Computed values

## Ba4Sb2F [I4/mmm]
r²SCAN+rVV10 results
unscreened free-carrier plasma energy ħω_p: 2.20 eV
minimum Drude plasma frequency over polarization directions: 1.69 eV
lowest volume plasmon energy Ep: 8.28 eV
percentage of solar radiation absorbed by an opaque slab: 70 %
luminous transmittance of a 10 nm thick film: 45 %
width of the hyperbolic frequency range: 0.01 eV

## C17H12N2O [P-1, triclinic]
r²SCAN+rVV10 results
principal EFG component Vzz at the O site: 16.4 ×10²¹ V/m²
ηQ(O): 0.53
absolute value of the nuclear quadrupole coupling constant of oxygen: 10.1 MHz
frequency of the uppermost O NQR line: 2.90 MHz

## CuZn(OH)3Cl [P21/m, monoclinic]
r²SCAN+rVV10 results
G-modulus: 23.5 GPa
tensile modulus: 60.2 GPa
Poisson coefficient: 0.28
theoretical density: 3.65 g/cc
B: 42.5 GPa
A^U: 1.0

## LaMnGe3 [Cmmm, orthorhombic]
r2SCAN meta-GGA results
ωp: 2.74 eV
root mean square (RMS) electron velocity on the Fermi surface: 3.87 ×10⁵ m/s
λ × ρ0: 27.1 ×10⁻¹⁶ Ω m²
minimum plasma frequency: 1.18 eV
Drude plasma energy (maximum over directions): 3.42 eV
figure of merit ρλ along the optimal transport axis: 17.6 ×10⁻¹⁶ Ω m²